Computed values

| formula | space group | system | theory | remark | result |
|---|---|---|---|---|---|
| elementary step Ti(NH3)Cl3* → Ti(NH2)Cl3* + H* at the N/Ti-terminated (100) surface of TiN | - | - | RPBE//rev-vdW-DF2 | - | activation energy (Ea) relative to the adsorbed reactant state 0.61 eV |
| gaseous Mo(EtCp)(CO)(NO) | - | name: carbonyl(ethylcyclopentadienyl)(nitrosyl)molybdenum | ωB97X-D3(BJ) | - | minimum Mo–C distance between central atom and ligand 1.967 Å; longest Mo–C distance from the central atom to a ligand 2.391 Å; Mo–N distance 1.774 Å; C-Mo-EtCp angle 119 degrees; carbon–molybdenum–nitrogen angle 92 deg; EtCp-Mo-N angle 124 degrees |
| amorphous Al2O3 with 7.2 OH per nm² | - | reaction [CHO2]* + MoCl5 → Cl* + [CHO2]MoCl4* at a full inhibitor layer of HCOOH (bound by HCOOH + OH* → CHO2* + H2O; 4.5 per nm²), 1.11 nm² cell | r²SCAN+rVV10 | not checked against measurements; an unconfirmed saddle; one patch of a glass that a learned potential made; the slab has a lower form | ΔE‡ relative to the separated reactants -0.11 eV; activation barrier from the adsorbed state 1.25 eV |
| bare Si(100), with buckled dimers (p(2×2)) | - | Cl atom (bonded to Si of the surface) of reacted TaCl5 (split into Cl4Ta (on Si) and Cl (on Si)), coverage 0.85 per nm² | HSE06 ΔSCF on r²SCAN+rVV10 geometries | not checked against measurements; other products may be lower | Cl 2p3/2 binding energy minus the mean 2p3/2 binding energy of the inequivalent Cl atoms bonded to Ta in gaseous TaCl5 -2.06 eV |
| amorphous InZnO_x (In/Zn = 1/5) | - | Zn atom (bonded to 4 O; 3.92 Å from the defect) at an O vacancy (charge 0; the missing O was bonded to 4 Zn; nearest metals Zn at 1.4 Å, Zn at 1.7 Å, Zn at 2.1 Å, Zn at 2.5 Å and Zn at 3.6 Å) | LAK on r²SCAN geometries | such values missed their lab check; a learned potential made the glass | zinc-67 quadrupolar coupling C_Q -23.7 MHz |
| gas-phase dissociation ZrCpCl3⁻ → ZrCl3⁻ + Cp | - | - | ωB97M-V//ωB97X-D3(BJ) | not checked against measurements; a ground state's spin is unsure | ΔE_diss(0 K) 3.98 eV |
| gas-phase addition of Si2H6 to MoO2Cl2 to form MoO(SiH3O)(SiH3)Cl2 | - | - | r²SCAN-D4//ωB97X-D3(BJ) | not checked against measurements | molar reaction enthalpy ΔrH at T = 298 K -41.6 kJ/mol |
| O-vacancy defect in a-In-Ga-Zn-O of metal composition In:Ga:Zn = 2:3:1 (atomic) | - | average of O sites with first-shell composition Ga2Zn1 | DFT-r2SCAN | a learned potential made the glass; not checked against measurements | energy relative to the mean O site, charge state +2 0.11 eV |
| RhAl(110) (Al/Rh-terminated) with an acac adlayer | - | 1.01 nm² cell, acac: acetylacetonate | rev-vdW-DF2 | the surface itself rearranges | WF at 4.9 per nm² 3.63 eV; average Bader charge per adsorbate at a coverage of 4.9 nm⁻² -0.90 e |
| gas-phase EI fragmentation SiH2(OH)2 + e⁻ → [SiH(OH)2]⁺ + H + 2e⁻ | - | - | ωB97M-V//ωB97X-D3(BJ) | not checked against measurements | 0 K thermochemical threshold energy 10.76 eV |
| solid Hf(C8H13O3)2(OiPr)2 (C8H13O3 has SMILES CC([O-])=CC(=O)OC(C)(C)C) | - | molecular crystal, space group C2/c, Z = 2 in the primitive cell | r²SCAN-D4//rev-vdW-DF2 | the same calculation in rev-vdW-DF2 missed its lab check on differences between like compounds | energy of sublimation in the static-lattice approximation 122.2 kJ/mol; sublimation enthalpy ΔH_sub at 298 K 118.6 kJ/mol; D4 contribution to ΔE_sub (static) 86.0 kJ/mol |
| amorphous In-Ga-Zn oxide (In:Ga:Zn = 2:1:1) | - | O atom (bonded to 3 In and 1 Zn; 3.40 Å from the defect) at an O vacancy (charge +2; the missing O was bonded to 1 In, 1 Ga and 2 Zn; nearest metals Zn at 1.9 Å, In at 2.4 Å, Zn at 2.8 Å, Ga at 2.8 Å and Ga at 3.6 Å) | HSE06 on r²SCAN geometries | such values missed their lab check; a learned potential made the glass; includes a lasting rearrangement of the glass | ¹⁷O quadrupolar coupling constant C_Q 2.38 MHz |
| Al3Sc | Pm-3m | random distribution of aluminum vacancies, c = 12.0/100 per lattice site, or 16% relative to Al sites only | LDA on PBEsol geometries | - | g(EF), electronic density of states per atom at the Fermi level 0.46 states/(eV atom) |
| 4H-SiC | - | Co atom occupying a Si lattice site, at a hexagonal (h) Si lattice site, total spin moment 3 μB in the 0 charge state and 4 μB in the -1 charge state, a metastable rather than ground state in the 0 charge state | DFT-r2SCAN | the spin is unsure; a lower electronic state was found; such energies were too low in their lab check | vertical luminescence energy for conduction-band electron capture, initial defect charge 0 1.49 eV; vertical photoionization energy for electron emission from charge state -1 2.06 eV; vertical PL energy, valence band hole captured by the defect at q = -1 0.55 eV; E_abs for hole photoemission to the valence band from q = 0 (vertical) 1.12 eV |
| gas-phase dissociative ionization e⁻ + CoCl2(NHMe2) → CoCl(NHMe2)⁺ + Cl + 2 e⁻ | - | - | PBE0-D3(BJ)//ωB97X-D3(BJ) | not checked against measurements | 0 K thermochemical threshold energy 10.79 eV |
| HfO2:Al (Pca2₁, 6.25% cation-site substitution, 1.56% of O sites vacant for charge balance) | - | (111)-oriented film, ε = 0% (biaxial), one Hf30Al2O63 special quasirandom structure, monodomain, x1 along the long cell axis, x3 along P referenced to fluorite | DFT-r2SCAN | not checked against measurements | piezoelectric coefficient e33 -1.28 C/m2; piezoelectric coefficient e31 -2.02 C/m2; piezoelectric coefficient e32 -1.51 C/m2; piezoelectric coefficient e15 -0.37 C/m2; piezoelectric coefficient e24 0.83 C/m2 |
| a-SiO2 (4.1 OH/nm²) | - | band of the O-H stretch of hydrogen-bonded OH bonded to Si (one mode per cell) at the reacting site after the step O-H* + HfCl4 → O-HfCl3* + HCl, supercell cross-section 1.5 nm² | DFT-PBEsol | not checked against measurements; one small patch, and a learned potential made the glass; the product may have lower forms | IR intensity per cell from the dynamic dipole normal to the surface 37 km/mol |
| HfO2:Gd (Pca2₁, 12.5% cation-site substitution, 3.12% of O sites vacant for charge balance) | - | (111)-oriented film, ε = -2% (biaxial), one Hf28Gd4O62 special quasirandom structure, monodomain, x1 along the long cell axis, x3 along P referenced to fluorite | DFT (LDA) | not checked against measurements | piezoelectric coefficient e33 -1.27 C/m2; piezoelectric coefficient e31 -0.36 C/m2; piezoelectric coefficient e32 -1.05 C/m2; piezoelectric coefficient e15 0.17 C/m2; piezoelectric coefficient e24 0.73 C/m2 |
| Co(CO)3⁻ + SiCl3 channel of dissociative attachment to Co(SiCl3)(CO)3 in the gas phase | - | - | PBE0-D3(BJ)//ωB97X-D3(BJ) | not checked against measurements; the double hybrid and the other functionals disagree | 0 K thermochemical threshold energy 0.60 eV |
| disordered RuO2 layer on Ru(0001), with 3.8 OH per nm² (a model of ruthenium's native oxide) | - | reaction MoCl5 → MoCl4* + Cl* at a full inhibitor layer of bis(dimethylamino)dimethylsilane (bound by SiMe2(NMe2)2 + H* → SiC4H12N* + C2H7N; 1.9 per nm²), 1.57 nm² cell | r²SCAN+rVV10 | not checked against measurements; one patch of a glass that a learned potential made; other bonds change too | reaction energy before product desorption, relative to the separated reactants -2.13 eV |
| β-Si3N4(0001) with a NH2 coverage of 6.0 nm⁻² and a NH coverage of 6.0 nm⁻² | - | etch step (*N)2(*NH)SiF + CH2F2(g) → (*N)2SiF2 + *NH(CH2F) (CH2F2 breaking the Si-N back bond (to *NH)), 1.50 nm^2 surface supercell | transition-state theory on HSE06-D3(BJ)//r²SCAN+rVV10 | r2SCAN+rVV10 missed its lab check on barriers | log10 of the reaction rate per free site (s⁻¹) from the gas at 1 Torr and 25 °C -67.4; log10 of the reaction rate per free site (s⁻¹) from the gas at 1 Torr and 250 °C -38.3; log10 of the reaction rate per free site (s⁻¹) from the gas at 1 Torr and 600 °C -22.6; common logarithm of the elementary-step rate constant in s⁻¹ at 25 °C, referenced to the adsorbed state -60.8; common logarithm of the elementary-step rate constant in s⁻¹ at 250 °C, referenced to the adsorbed state -30.3 |
| In-Ga-Zn oxide (amorphous, 1:4:1 metal atomic ratio) | - | Ga atom (bonded to 4 O; 2.70 Å from the defect) at an O vacancy (charge +2; the missing O was bonded to 1 In and 2 Ga; nearest metals In at 2.2 Å, Ga at 2.7 Å, Ga at 2.8 Å, In at 3.3 Å and Ga at 3.5 Å) | DFT-r2SCAN | not checked against measurements; a learned potential made the glass; without the cell's charged background, about 0.2 eV higher per unit of positive charge; with the core hole its sign may differ | Ga 1s XPS binding energy shift (initial-state approximation) referenced to the mean of all Ga sites in the defect-free film 0.12 eV; initial-state Ga 1s core-level shift (CLS) from the same atom's binding energy in the pristine structure 0.42 eV |
| the gas-phase dissociation HfCl(OH) → HfCl + OH | - | - | B2GP-PLYP-D3(BJ)//ωB97X-D3(BJ) | not checked against measurements; the spin-orbit correction may lower a closed shell slightly too much; spin-contaminated | D_0 5.84 eV |
| gaseous BH(NMe2) | - | name: (dimethylamido)hydridoboron | ωB97M-V without VV10//ωB97X-D3(BJ) | - | net dipole moment 2.40 D |
| In-Ga-Zn oxide (amorphous, 10:1:1 metal atomic ratio) | - | In atom (bonded to 5 O; 2.86 Å from the defect) at an O vacancy (charge +2; the missing O was bonded to 3 In; nearest metals In at 2.4 Å, In at 2.6 Å, In at 2.9 Å, In at 2.9 Å and Zn at 3.2 Å) | DFT-r2SCAN | such values missed their lab check, which had only other elements; a learned potential made the glass | ¹¹⁵In quadrupolar coupling constant C_Q 129 MHz; asymmetry ηQ of the quadrupole coupling tensor 0.26 |
| the gas-phase reaction CH2NCCH → CH2N + CHC | - | - | PBE0-D3(BJ) | not checked against measurements | enthalpy change for the reaction at 298 K 459.9 kJ/mol; entropy change of the reaction at 298 K and 1 bar 161 J/(mol K) |
| Si2ON2 | Cmc2_1 | Ce atom occupying a Si lattice site | r²SCAN with HSE06 band edges | not checked against measurements | ZPL energy for hole capture by the -1 charge state 3.78 eV; E_rel (h⁺ capture at q = -1) 0.86 eV; mean phonon energy Eph for capture of a hole by the -1 charge state 89 meV; lower-bound Huang-Rhys factor for capture of a hole by the defect with charge -1 9.6; classical hole capture barrier from the configuration coordinate diagram (initial charge -1) 2.48 eV; spectral width of the emission at room temperature (h⁺ capture, initial q = -1) 0.67 eV |
| ZrO2:La (Pca2₁, 6.25% cation-site substitution, 1.56% of O sites vacant for charge balance) | - | unstressed, one Zr30La2O63 SQS, uniform polarization inversion, SA-type oxygen displacement across the cation planes, Pbcm structure on the path | DFT (LDA) | the same calculation in r2SCAN+rVV10 missed its lab check; real films switch at far lower fields | intrinsic switching field from the maximum slope of the energy path, forward 15.2 MV/cm; backward intrinsic coercive field (maximum-slope estimate from the switching path) 14.5 MV/cm |
| Sc–O bond cleavage in Sc(OH)F(H2O)-OSc(OH)2(H2O) (a cluster model of Sc2O3) by H3PO4 in aqueous solution | - | plus 3 explicit H2O, etchant conc. 1 M, route beginning with attachment of the incoming group to the metal | ωB97M-V/SMD//B3LYP-D4 | this method missed its lab check; includes the metal's uptake of water; the metal may hold too few waters; forms with a further bridge, which can be much lower, were left out | electronic energy of the post-reaction complex with respect to the separated reactants -200.8 kJ/mol |
| C-decorated Σ11 (113)[1-10] STGB of FCC Cu | - | interstitial dopant, areal concentration 1.18×10¹⁸ m⁻² | PBEsol + Landauer transport | the same calculation in r2SCAN missed its lab check on pure metals' clean boundaries | added area-specific resistance vs. the undoped boundary 0.142 fΩ m²; ASR (area-specific resistance) 0.207 fΩ m²; electron reflection coefficient R (mean) 19.1 %; Landauer conductance divided by cross-sectional area 0.9201 ×10¹⁵ S/m² |
| sigma-11 coincidence site lattice boundary on (113) with symmetric tilt about [1-10] in fcc gold | - | - | r²SCAN + Landauer transport | this method missed its lab check | ASR (area-specific resistance) 0.0673 fΩ m²; electron reflection coefficient R (mean) 5.58 %; Landauer conductance divided by cross-sectional area 0.8286 ×10¹⁵ S/m² |
| the aqueous cleavage of the Ti-O bond of Ti(OH)3-OTi(OH)3 (a cluster model of TiO2) by Cl⁻ | - | 3 further explicit waters, etchant at 1 mol/L, a path on which the metal first binds the new group | r²SCAN-D4/SMD//B3LYP-D4 | this method missed its lab check; the change with temperature is unreliable; the metal has fewer neighbors than in many solids, so may react far more easily than its film; the metal may hold too few waters; ωB97M-V's barriers on metals are below measured ones; forms with a further bridge, which can be much lower, were left out | per-bond log10 TST rate (rate in s⁻¹) for 1 M etchant at T = 80 °C 3.5 |